Calculated properties

At the r2SCAN level, anatase TiO2 (I41/amd) with H on 0.781% of the O sites (4.6×10²⁰ cm⁻³) (periodic array of neutral dopants, at the undoped r2SCAN lattice, no spin-orbit coupling) (remark: the same calculation in HSE06 missed its lab check) shows an electron optical mass parallel to c for the rigid-band host at equal carrier concentration of 5.09 m0 and an optical effective mass perpendicular to the c axis (undoped host, rigid bands, same electron concentration) of 0.541 m0. According to r2SCAN, diffusion of tantalum-site molybdenum via tantalum vacancies in theta-TaN [P-6m2, no. 187] (path: the lowest for long-range travel within one plane) (remark: a rival form or path lies close; not checked against measurements) has a migration volume (positive if pressure raises the barrier) of 5.0 Å^3, a ∂Em/∂ε_biax in the (001) plane, tensile strain positive of -184 meV/%, a lower limit over orientations of the slope of hopping barrier versus tensile strain, uniaxial loading along [100] of -108 meV/% and a largest (most positive) strain coefficient of the migration energy among orientations, under uniaxial tension along [100] of 20 meV/%. At the transition-state theory on RPBE//r2SCAN+rVV10 level, the reaction O-VO(OiPr)2* + H → O-VO(OiPr)* + iPrOH (ligand's removal by a hydrogen atom; following O-H* + VO(OiPr)3 → O-VO(OiPr)2* + iPrOH; the grafted V is bonded to one O of the surface) on α-cristobalite SiO2(101) surface with a single-silanol density of 4.9 nm⁻² (1.63 nm² cell) (remark: not checked against measurements) shows a log₁₀ of the rate of crossing the barrier from the gas, per free site, in s⁻¹, at p = 1 Torr and T = 100 °C of 0.8, a log₁₀ of the rate of crossing the barrier from the gas, per free site, in s⁻¹, at p = 1 Torr and T = 200 °C of 1.7, a log₁₀ of the rate of crossing the barrier from the gas, per free site, in s⁻¹, at p = 1 Torr and T = 300 °C of 2.3 and a log₁₀ of the rate of crossing the barrier from the gas, per free site, in s⁻¹, at p = 1 Torr and T = 400 °C of 2.7. At the r2SCAN level, an additional lithium atom in the amorphous Ni55W45 matrix (relaxed from the largest voids, mean over sites) (remark: not checked against measurements; a learned potential made the glass; other atoms move most in some hops; some hops end in hardly any well) shows a solution energy at the easiest hop's saddle against bulk Li of 2.42 eV. According to r2SCAN, Sb on Ge's site next to interstitial O in diamond-cubic Ge [Fd-3m] (at the measured lattice, charge +1, C1 symmetry, local vibrational mode: the 2nd highest of 2) has a change in harmonic vibrational frequency upon ¹⁸O labeling of the ¹⁶O atom of the defect of -14.0 cm^-1. At the HSE06 level, a phosphorus–carbon defect pair (P_Si–C_i) in 4H-SiC (in its lowest form at each charge) (remark: not checked against measurements) shows a change in defect formation energy at -1.5% volumetric strain under hydrostatic deformation, charge state 0 of 211 meV, a change in defect formation energy at +1.5% volumetric strain under hydrostatic deformation, charge state 0 of -206 meV, a change in defect formation energy at -2% biaxial strain in the (001) plane for charge state 0 of 720 meV, a change in defect formation energy at +2% biaxial strain in the (001) plane for charge state 0 of -729 meV, a change in defect formation energy at -1% strain under uniaxial stress along [100] for charge state 0, most favorable orientation of -26 meV and a change in defect formation energy at +1% strain under uniaxial stress along [100] for charge state 0, most favorable orientation of -234 meV. According to transition-state theory on rev-vdW-DF2//r2SCAN+rVV10, the ligand transfer Cl* + Hhfac → hfac* + HCl, which hands hfac to a top La atom (originally bonded to 8 Cl) on LaCl3(10-10) (1.96 nm² cell) (remark: r2SCAN+rVV10 missed its lab check on barriers; the products lie above the transition state) has a log10 of the rate per vacant site in s⁻¹ for barrier crossing from the gas phase, 1 Torr and 150 °C of 3.3, a log10 of the rate per vacant site in s⁻¹ for barrier crossing from the gas phase, 1 Torr and 250 °C of 2.7, a log10 of the rate per vacant site in s⁻¹ for barrier crossing from the gas phase, 1 Torr and 350 °C of 2.3, a log10(k/s⁻¹) from the adsorbed state at 150 °C of 7.7, a log10(k/s⁻¹) from the adsorbed state at 250 °C of 8.7 and a log10(k/s⁻¹) from the adsorbed state at 350 °C of 9.4. At the LAK ΔSCF on r2SCAN geometries level, a Ga atom (with a share of the trapped electrons; neighbours O at 1.88, 1.91 and 1.92 Å; nearest metal Zn at 2.58 Å; 1.63 Å from the defect) at an O vacancy with one H 2.2 Å away (charge -1; as H on metal; the missing O was bonded to 2 Ga and 1 Zn; the metals nearest to the vacant site are Ga at 1.6 Å, Zn at 1.7 Å, Ga at 2.7 Å, Zn at 3.1 Å and Zn at 3.2 Å) in non-crystalline In–Ga–Zn oxide with [In]:[Ga]:[Zn] = 1:1:2 (remark: not checked against measurements; a learned potential made the glass; metals trap two of the electrons, and in HSE06 such forms are almost never as stable as charge +1; includes a lasting rearrangement of the glass; without the cell's charged background, about 0.2 eV higher per unit of positive charge) shows a Ga 2p BE shift vs. mean Ga BE of the defect-free film of -0.58 eV.